{"compound": "HfCl4 adsorbed on bare zinc-blende ZnS(110)", "system": "coverage 0.82 per nm², intact", "method": "r2SCAN+rVV10", "shortest bond from adsorbate Hf to surface Zn [angstrom]": 3.06, "shortest bond from adsorbate Hf to surface S [angstrom]": 2.83, "shortest bond from adsorbate Cl to surface Zn [angstrom]": 2.38, "largest Δr(Hf–Cl) upon adsorption [angstrom]": 0.193}
{"compound": "CCH2CH2CCCHCHC on the (111) surface of iridium precovered with 5.8 oxygen atoms per nm²", "system": "1.03 nm² cell", "method": "rev-vdW-DF2", "remark": "this method missed its lab check on clean surfaces; the layer rearranges into a higher form than its reference, and a lower one may exist", "E_f (vs. CH4(g), H2(g)) [eV]": 8.35, "shift in adsorption energy vs. the clean surface (positive if weaker) [eV]": 1.62}
{"compound": "gas-phase ion-pair formation e⁻ + HfF2(NMe2)2 → HfF(NMe2)2⁺ + F⁻ + e⁻", "method": "ωB97M-V//ωB97X-D3(BJ)", "remark": "not checked against measurements", "0 K thermochemical threshold energy [eV]": 9.63}
{"compound": "inward diffusion of F at the Si-terminated CoSi2(111) surface", "system": "the most weakly bound atom of an adsorbed layer of 4.0 F atoms/nm² (2 per cell), with the others left on the surface, from its most stable site on the surface to that up to 2.58 Å deep", "method": "RPBE + harmonic transition-state theory on rescaled rev-vdW-DF2 geometries and vibrations", "remark": "not checked against measurements; the thin clean slab is slightly more stable with its upper planes slid", "log₁₀ k (T = 200 °C, k in s⁻¹)": -37.4, "log₁₀ k (T = 300 °C, k in s⁻¹)": -28.8, "log₁₀ k (T = 400 °C, k in s⁻¹)": -22.7}
{"compound": "Si(111):Cl with one Cl on every top-layer Si atom, plus 5.2 adsorbed Cl per nm²", "system": "reaction 1/2 Cl2(g) → Cl(surface), 1.15 nm² cell", "method": "(RPA+rSE)@PBEsol//r2SCAN+rVV10", "remark": "r2SCAN+rVV10 missed its lab check on metals; a rebuilt layer, which a real surface needn't reach", "mean energy of reaction for building up this coverage from zero [eV]": -1.10}
{"compound": "ring-closed CH2CH2CH2CH2CH2CH2 adsorbed on the silicon-terminated (110) face of Mo3Si", "method": "detailed balance with unit sticking on optB88-vdW//rev-vdW-DF2", "remark": "the same calculation in rev-vdW-DF2 missed its lab check on binding energies", "base-10 logarithm of the desorption rate constant in s⁻¹ at 200 °C": 9.3, "base-10 logarithm of the desorption rate constant in s⁻¹ at 300 °C": 10.3, "base-10 logarithm of the desorption rate constant in s⁻¹ at 400 °C": 11.0}
{"compound": "polar orthorhombic (Pca21) Hf0.5Zr0.5O2 with Y on 6.25% of the cation sites and compensating vacancies on 1.56% of the O sites", "system": "(111) film at -3% biaxial strain, one quasi-random Hf15Zr15Y2O63 cell", "method": "r2SCAN", "remark": "not checked against measurements", "cell length a [angstrom]": 5.202, "b-axis lattice constant [angstrom]": 5.022, "c-axis lattice parameter [angstrom]": 5.077}
{"compound": "regular Si-O bond near the interface of orthorhombic Hf0.5Zr0.5O2(100) on amorphous SiO2", "system": "0.6 Å into the amorphous SiO2 from interface 1, total charge 0, reaction: among the atoms of Si-O + H2O, a step that breaks Hf-O, Hf-O and O-H and forms Hf-O and O-H", "method": "r2SCAN+rVV10", "remark": "one path at one site in one model; a more direct path may be much lower; not checked against measurements", "activation barrier in the forward direction [eV]": 1.83, "reverse reaction barrier [eV]": 0.34}
{"compound": "beta-Si3N4", "system": "S_N, on the N site with 3 Si neighbours at a mean 1.73 Å, net spin 1 μB at charge 0 and 0 μB at charge -1", "method": "r2SCAN + one-dimensional multiphonon theory with HSE06 coupling", "remark": "one charge is never the lowest (negative U); such values missed their lab check badly, and real capture can be far faster", "direct multiphonon electron capture cross-section at room temperature, charge state 0 [cm²]": 5e-16}
{"compound": "Σ3 (111) twin boundary in B20 CoSi", "method": "RPBE", "remark": "not checked against measurements", "separation energy [J m-2]": 2.71}
{"compound": "reaction Mo(Cp)* + H* → Mo* + CpH* on Si-terminated hexagonal MoSi2(10-11)", "method": "harmonic transition-state theory on optB88-vdW//rev-vdW-DF2", "remark": "the same calculation in rev-vdW-DF2 missed its lab check on barriers; only an estimate, as no saddle converged", "log10 of the forward rate constant in s⁻¹ at 200 °C, per site at unit coverages": -19.3, "log10 of the forward rate constant in s⁻¹ at 300 °C, per site at unit coverages": -13.6, "log10 of the forward rate constant in s⁻¹ at 400 °C, per site at unit coverages": -9.5, "log10 of the reverse rate coefficient in s⁻¹ per surface site at 300 °C, for unit coverages of the reacting species": 3.4}
{"compound": "cubic TiN", "space_group": "Fm-3m", "system": "under a constant hydrostatic pressure of 4 GPa, in tension along [111], other stresses relaxed, stress and strain counted from the hydrostatic state", "method": "r2SCAN", "Ti-N bond length (most elongated bond of this type) under a tensile strain of 0% [angstrom]": 2.106, "Ti-N bond length (most elongated bond of this type) under a tensile strain of 1% [angstrom]": 2.110, "Ti-N bond length (most elongated bond of this type) under a tensile strain of 2.5% [angstrom]": 2.116, "Ti-N bond length (most elongated bond of this type) under a tensile strain of 5% [angstrom]": 2.126, "Ti-N bond length (most elongated bond of this type) under a tensile strain of 7.5% [angstrom]": 2.138, "Ti-N bond length (most elongated bond of this type) under a tensile strain of 10% [angstrom]": 2.151}